With r2SCAN, we obtain for Sc8InS4 in I4/m an atomic volume of 20.7 Å³ per atom.